DFT results

With N12, we obtain for a neutral Te vacancy in Zr2SnSiTe2 [P-4m2] (24-atom cell, from the pure elements) a formation energy of 3.1 eV.